Computed values

At the r²SCAN level, Ag14AlSi (#38) shows an average QTAIM atomic volume of Ag of 17.3 Å³, an average QTAIM atomic volume of Al of 11.8 Å³ and an average QTAIM atomic volume of Si of 17.8 Å³.
At the r²SCAN level, MnFeGa (#62) shows an average QTAIM atomic volume of Mn of 12.2 Å³, an average QTAIM atomic volume of Fe of 12.8 Å³ and an average QTAIM atomic volume of Ga of 14.6 Å³.
At the r²SCAN level, Na2CoAuH6 (#164) shows an electron effective mass of 0.57 mₑ.
According to HSE, Sc2Cr4Ga3N3 (#15) has a calculated direct band gap of 1.04 eV.
According to r²SCAN, PrAgSn (#186) has a second-order elastic constant C11 of 135 GPa, a second-order elastic constant C12 of 59.3 GPa, a second-order elastic constant C13 of 43.8 GPa, a second-order elastic constant C33 of 94.6 GPa and a second-order elastic constant C44 of 49.9 GPa.
At the r²SCAN level, LaCu2Al (#166) shows an average QTAIM atomic volume of La of 24.5 Å³, an average QTAIM atomic volume of Cu of 20.5 Å³ and an average QTAIM atomic volume of Al of 13.8 Å³.
According to r²SCAN, YPd9Bi2 (#123) has a mean ε2 over 800–2500 nm (interband only, no Drude term) of 41.
According to r2SCAN+U, Cu2Co3Mn3O16 (Cm) has an average Bader charge of Cu of 1.42 e, an average Bader charge of Co of 1.67 e, an average Bader charge of Mn of 2.01 e and an average Bader charge of O of -0.87 e.